Computed values

Crystal	System	Functional	Remark	Arrhenius activation energy for product desorption into the gas phase at 250 °C [eV]	log10[k_des(product) (s⁻¹)] at 250 °C
a-SiO2 (4.1 OH/nm²)	reaction OH* + MeSH → SMe* + H2O (MeSH = methanethiol), cell footprint 1.45 nm², gas pressure set to 10 Pa	transition-state theory on rev-vdW-DF2//r²SCAN+rVV10	not checked against measurements; one patch of a glass that a learned potential made; the reference surface relaxed to a lower form; the slab has a lower form	0.26	12.6